Computed values

| compound | symmetry | system | theory | remark | result |
|---|---|---|---|---|---|
| tetragonal Pt<sub>2</sub>YGe<sub>2</sub> | P4/nmm, #129 | neutral missing Pt atom (4-fold site), 30-atom cell | PBEsol | - | density of states within about 0.4 eV of the Fermi level 0.479 states/eV per atom |
| cubic W<sub>4</sub>BaO<sub>12</sub> | Im-3m, #229 | - | PBEsol | - | density of states within about 0.4 eV of the Fermi level 0.162 states/eV per atom |
| tetragonal AlZnFe<sub>2</sub> | P4/mmm, #123 | substitutional Si on the Al site, 1 in 8 | HSE06 | - | density of states within about 0.4 eV of the Fermi level 0.322 states/eV per atom; spin polarisation near the Fermi level -37.45 %; net spin moment of the cell 43.59 μB; largest spin moment on one atom 2.968 μB |
| monteponite (CdO) | - | - | LDA | doubtful: the average over energy may be far from the value at the Fermi level itself, and can even change the other way | density of states within about 0.4 eV of the Fermi level 0.280 states/eV per atom |
| orthorhombic AuRu<sub>2</sub>Y<sub>5</sub> | Fmmm, #69 | neutral Ar at an interstitial site, 32-atom cell | MS1 | - | density of states within about 0.4 eV of the Fermi level 0.730 states/eV per atom |
| tetragonal In<sub>2</sub>Cu | I4<sub>1</sub>/acd, #142 | neutral missing Cu atom, 24-atom cell | r2SCAN+SOC | - | density of states within about 0.4 eV of the Fermi level 0.313 states/eV per atom |
| monoclinic Sb<sub>3</sub>AsTe<sub>3</sub> | C2/m, #12 | neutral missing Te atom (site 1 of 3), 42-atom cell | HSE12s | - | density of states within about 0.4 eV of the Fermi level 0.174 states/eV per atom |
| Fe3Pd4Ni | C2/m | Co substituting for Pd, 1 in 16 | HSE06 | doubtful: the cell isn't fully relaxed | density of states within about 0.4 eV of the Fermi level 0.269 states/eV per atom; spin polarisation near the Fermi level -32.08 %; net spin moment of the cell 50.89 μB; largest spin moment on one atom 3.620 μB |